Crystal, Space group, Theory, Result
MnCo₂, P3̄m1, r²SCAN, percent expansion of the a axis for 1% volume expansion 0.32; percent c-axis strain at 1% volumetric strain 0.35
monoclinic InVO4, C2/m, r²SCAN, percent expansion of the a axis for 1% volume expansion 0.32; relative change in lattice constant b (%) for a volume expansion of 1% 0.37; percent c-axis strain at 1% volumetric strain 0.29
YNiGa₄, Cmcm, r²SCAN, percent expansion of the a axis for 1% volume expansion 0.28; relative change in lattice constant b (%) for a volume expansion of 1% 0.36; percent c-axis strain at 1% volumetric strain 0.36
SrMgGe, Pnma, r²SCAN, percent expansion of the a axis for 1% volume expansion 0.28; relative change in lattice constant b (%) for a volume expansion of 1% 0.19; percent c-axis strain at 1% volumetric strain 0.53
PrBi₂O₄I, P4/mmm, r²SCAN, percent expansion of the a axis for 1% volume expansion 0.18; percent c-axis strain at 1% volumetric strain 0.64
CsNa₂Cl₃·2H₂O, C2/c, r²SCAN, percent expansion of the a axis for 1% volume expansion 0.24; relative change in lattice constant b (%) for a volume expansion of 1% 0.32; percent c-axis strain at 1% volumetric strain 0.48
Sr3NiPtO6, R-3c, r2SCAN+U, percent expansion of the a axis for 1% volume expansion 0.36; percent c-axis strain at 1% volumetric strain 0.28
VGe2, P6222, r²SCAN, percent expansion of the a axis for 1% volume expansion 0.37; percent c-axis strain at 1% volumetric strain 0.27